First-principles data

Al2InLi3S6 [I-4] by PBEsol => hole mass (harmonic mean over directions) 0.772 m_e, shear modulus (Hill average) 19.41 GPa, Young's modulus (Hill average) 50.86 GPa, elastic constant C11 61.02 GPa, elastic constant C12 30.87 GPa
In3Ga2AlN6 [P3m1] by LDA => hole mass (harmonic mean over directions) 0.259 m_e
NaLi2VS2Se2 [Cmm2] by LDA (remark: doubtful) => hole mass (harmonic mean over directions) 2.638 m_e
SrSb2O4 [C2/m] by mTASK => hole mass (harmonic mean over directions) 1.585 m_e
TiBaF6 [Cmme] by r²SCAN (remark: doubtful) => hole mass (harmonic mean over directions) 2.392 m_e
AlScBi2O6 [R3] by rSCAN (remark: doubtful) => hole mass (harmonic mean over directions) 2.127 m_e
CaN2Cl2 [C2/m] by r²SCAN+rVV10 (remark: doubtful) => hole mass (harmonic mean over directions) 4.477 m_e
Ga2MgTe4 [I-4] by r²SCAN => hole mass (harmonic mean over directions) 0.344 m_e, shear modulus (Hill average) 16.83 GPa, Young's modulus (Hill average) 42.43 GPa, elastic constant C11 43.39 GPa, elastic constant C12 17.87 GPa, elastic constant C13 24.99 GPa
Ga2In3AsP4 [R3m] by r²SCAN => hole mass (harmonic mean over directions) 0.187 m_e
RbCaAt3 [P63/mmc] by r²SCAN+D3(BJ)-ATM => hole mass (harmonic mean over directions) 0.834 m_e
Ge4SF6 [R3] by r²SCAN+rVV10 => hole mass (harmonic mean over directions) 1.273 m_e
SnHf2SiO8 [Cmm2] by WC => hole mass (harmonic mean over directions) 1.991 m_e
Al2In2PSb3 [P-4m2] by LDA => hole mass (harmonic mean over directions) 0.113 m_e
LiSb3O4Br2 [Amm2] by r²SCAN+D4 => hole mass (harmonic mean over directions) 0.893 m_e
Hf2Sc2O7 [C2/m] by PBEsol => hole mass (harmonic mean over directions) 1.899 m_e
ZnCaBaSb2 [Cmc2_1] by r²SCAN => hole mass (harmonic mean over directions) 0.324 m_e
InGaSSe2 [Cc] by LDA => hole mass (harmonic mean over directions) 0.393 m_e, energy of mixing from In2SSe2 and Ga2SSe2 in the I41md structure -3.667 meV/atom
Mg2Cd2ZnS5 [I-4m2] by MVS => hole mass (harmonic mean over directions) 0.660 m_e
Zn3Hg3S5Se [P3m1] by PBEsol (remark: doubtful: the gap is so narrow that the bands may be inverted) => hole mass (harmonic mean over directions) 0.126 m_e
SnBa2S4 [Ama2] by r²SCAN-L => hole mass (harmonic mean over directions) 0.915 m_e
ZnLiAs [P6_3/mmc] by r²SCAN => hole mass (harmonic mean over directions) 0.198 m_e
AuNa3Te2 [R-3c] by PBEsol => hole mass (harmonic mean over directions) 0.758 m_e, shear modulus (Hill average) 8.85 GPa, Young's modulus (Hill average) 23.22 GPa, elastic constant C11 29.40 GPa, elastic constant C12 15.49 GPa
Pb2RbCsI6 [Pmn2_1] by rMS-RPBEl (remark: doubtful) => hole mass (harmonic mean over directions) 1.784 m_e
Cd2Na3Cl7 [I4/mmm] by TASK (remark: doubtful) => hole mass (harmonic mean over directions) 2.760 m_e
BeCdZn2O4 [R3m] by r²SCAN => hole mass (harmonic mean over directions) 0.758 m_e
MgPb2SSe2 [P-3m1] by MS2 => hole mass (harmonic mean over directions) 0.203 m_e
Hf2LaKO6 [P4/mmm] by PBEsol (remark: doubtful: two programs disagree under PBEsol) => hole mass (harmonic mean over directions) 1.307 m_e
ZnCdMgS3 [P3m1] by MVS => hole mass (harmonic mean over directions) 0.585 m_e
BaSrC4 [P-1] by LDA (remark: doubtful) => hole mass (harmonic mean over directions) 2.094 m_e
PbAlBHfSe6 [R3] by LDA => hole mass (harmonic mean over directions) 0.791 m_e
NbAlO4 [P2_1/c] by PBEsol => hole mass (harmonic mean over directions) 3.232 m_e, shear modulus (Hill average) 113.5 GPa, Young's modulus (Hill average) 289.8 GPa, Poisson's ratio (Hill average) 0.277, longitudinal speed of sound in a polycrystal 8.649 km/s
GaYSc2N4 [C2/m] by PBEsol => hole mass (harmonic mean over directions) 0.436 m_e, shear modulus (Hill average) 113.8 GPa, Young's modulus (Hill average) 285.1 GPa, Poisson's ratio (Hill average) 0.253, longitudinal speed of sound in a polycrystal 7.953 km/s